With HSE06, we obtain for Cu substituting for Ni in MnNiN2 (I-42d) (1 in 8) a DOS within ~0.4 eV of E_F of 0.502 states/eV per atom.
With r2SCAN, we obtain for a (110)-oriented surface of MoTa4W5 (P4/mmm) (4.5 Å film) a work function φ of 4.68 eV.
With r2SCAN, we obtain for the point defect As_Rh (q = 0) (12-fold site) in As3GeRh6Sr (P-6m2) (33-atom cell) a DOS within ~0.4 eV of E_F of 0.452 states/eV per atom.
With r2SCAN, we obtain for the point defect Au_In (q = 0) (site 2 of 2) in AgAu12In3 (Amm2) (32-atom cell) a DOS within ~0.4 eV of E_F of 0.290 states/eV per atom.
With PET-MAD-S 1.6 (machine-learned potential), we obtain for Al6Cu3Rh (P3m1) a B_0 of 118 GPa.
Calculations on AuNiSn3 (P2_1/c) with PBEsol yield a formation energy from the elements of -0.17 eV atom⁻¹.
With r2SCAN, we obtain for the (001) surface of TaSi (P213) (5.0 Å film) an average distance from each atom to its closest neighbor of 2.600 Å, a z_max − z_min of the slab's atomic positions of 3.158 Å and a shortest interatomic distance of 2.593 Å.
Calculations on B3CCo2Gd2 (P1) with PBEsol yield a total magnetic moment per atom of 1.73 μ_B/atom.
With r2SCAN, we obtain for Ag2In2SSeTe2 (C2) a v_t (polycrystal) of 1.561 km s⁻¹ and a Debye temperature Θ_D from the average sound velocity of 168.4 K.
Calculations on Al2Mo3Ti3 (R32) with r2SCAN+SOC (remark: doubtful: it includes the strain energy of another functional's geometry) yield a formation energy from the elements of -0.29 eV atom⁻¹.
With HSE06, we obtain for the (010) surface of AgCdInS3 (Cm) (6.1 Å film) an ionisation energy of 6.27 eV.
With PBEsol, we obtain for FeNi6 (R-3) a total magnetic moment per atom of 0.90 μ_B/atom.
Calculations on the point defect Ti_Zr in OY3Zr (R-3m) (1 in 7) with r2SCAN yield a lattice parameter a of 6.874 Å, a length of lattice vector c of 8.429 Å, an average distance from the dopant site to its 12 nearest neighbors of 3.433 Å and a relative change in volume per atom of 1.214 %.
With r2SCAN, we obtain for Co substituting for Ni in Ni2Cu4Al9 (P-3m1) (1 in 6) a substitutional energy of 0.14 eV.
With r2SCAN+SOC, we obtain for the point defect Rh_Ga (q = 0) in GaRh4Sc2Zn (P4/mmm) (32-atom cell, from the pure elements) an E_f of 3.01 eV.
Calculations on the (110) surface of GdCu (Pm-3m) (7.3 Å film) with PBEsol yield a work function φ of 3.15 eV.
Calculations on Pb4Sn4Se2TeS5 (Pm) with PET-OMat-S (machine-learned potential) yield a Voigt–Reuss–Hill shear modulus of 13.94 GPa, a Young's modulus E in the Hill approximation of 35.29 GPa, a maximum phonon frequency at Γ (simulation cell) of 214.3 cm^-1, a formation energy referenced to the R3m phases of Pb2Sn2SeTe3 and Pb2Sn2SeS3 of 10.68 meV/atom, a ν (Hill average) of 0.266 and a polycrystalline longitudinal elastic wave velocity v_l of 2.603 km s⁻¹.
Calculations on a (11-20)-oriented surface of F2NiPd (R-3m) (7.1 Å film) with PBEsol yield an average distance from each atom to its closest neighbor of 2.055 Å, a z_max − z_min of the slab's atomic positions of 5.794 Å and a shortest interatomic distance of 1.885 Å.
Calculations on a freestanding sheet of AtNTh (P4/nmm) (3 layers) with r2SCAN+D3(BJ) yield an average distance from each atom to its closest neighbor of 2.769 Å, a vertical distance between the top and bottom atoms of 25.82 Å and an average spacing between adjacent layers of 9.672 Å.
With EAM (force field), we obtain for Co2FeNi4 (R3m) a Voigt–Reuss–Hill shear modulus of 68.58 GPa, a Young's modulus E in the Hill approximation of 181.1 GPa, a second-order elastic constant C11 of 294.3 GPa, a second-order elastic constant C12 of 119.9 GPa, a second-order elastic constant C13 of 91.00 GPa and a second-order elastic constant C33 of 316.8 GPa.
With HSE06, we obtain for the (010) surface of CoCu4Al5 (C2/m) (8.0 Å film) a calculated bandgap of 0.00 eV.
With PBEsol, we obtain for a (001)-oriented surface of SiZr8 (I4/mmm) (6.3 Å film) a work function φ of 3.68 eV.
With HSE06, we obtain for CaZn2TeO6 (R3) a calculated bandgap of 3.95 eV.
With PBEsol, we obtain for the point defect V_Ni (q = 0) (16-fold site) in Ni5Ta (F-43m) (24-atom cell) a DOS within ~0.4 eV of E_F of 0.892 states/eV per atom.